DFT results

compound  symmetry  system  measured  theory  remark  result
AgCl2Li  R-3m  uniaxial strain ∥ [0001]: -3%  -  r²SCAN+rVV10  -  direction-averaged hole mass mh (harmonic mean) 1.046 m_e; E(ε) − E(0) 2.115 meV per atom; uniaxial stress σ (positive in tension) -1.115 GPa
Cu2Ga2S3Se  C2  -  -  PET-OMAD-S+D3(BJ) (machine-learned potential)  -  V/N 18.4 Å3/atom
rutile titanium dioxide  P42/mnm  biaxially strained by -0.5% in the (001) plane  -  PBEsol  -  E(ε) − E(0) 0.634 meV per atom; average of the two in-plane principal stresses (tension taken as positive) -1.868 GPa
Mo2Ta2W  Fmmm  +1.6% strain along [001], no Poisson relaxation  -  PBEsol  -  mean nearest-neighbour distance 2.744 angstrom; shortest Mo–X distance (X in the first shell) 2.691 angstrom; d_max from Mo to its first coordination shell 3.230 angstrom
Al4AsPSb2  Pm  -  -  PBE  doubtful  static εr 12.7
Na5CoF8  R-3m  -  -  r2SCAN  -  magnetic moment 0.29 μB per atom
α-berlinite (aluminium phosphate)  -  at 10 GPa  AlPO4 (berlinite (trigonal), P3121) at ambient pressure: a = 4.942 Å; AlPO4 (berlinite (α-quartz type), P3121) at ambient pressure: density = 2.618 g/cm³ (298 K, X-ray diffraction)  PBE  -  length of lattice vector a 4.652 angstrom; c 10.70 angstrom; crystal density 3.030 g/cc; mean nearest-neighbour distance 1.577 angstrom; shortest O–X distance (X in the first shell) 1.543 angstrom; d_max from O to its first coordination shell 1.546 angstrom
diamond (carbon)  -  biaxially strained by +0.75% in the (111) plane  C (diamond, Fd-3m): band gap = 5.45 eV (undoped)  GW (G0W0@PBE)  -  computed energy gap 5.33 eV
Nb3Sb4Ta  Pmm2  -  -  PET-MAD-S 1.6 (machine-learned potential)  without LO-TO splitting  highest Γ-point phonon frequency 239 1/cm
HfZr2TiO8  C222  +1.2% biaxial strain in the (001) plane  -  PBEsol  -  length of lattice vector a 5.623 angstrom; unit-cell edge length b 10.51 angstrom; c 5.480 angstrom; crystal density 5.503 g/cc; mean nearest-neighbour distance 2.009 angstrom; shortest O–X distance (X in the first shell) 1.960 angstrom
AlAsO3  R3m  at 6 GPa  -  PW91  -  direction-averaged hole mass mh (harmonic mean) 1.394 m_e
Ca3Cu8  Im-3m  -  -  MACE-MPA-0 (machine-learned potential)  -  bulk modulus B0 62 GPa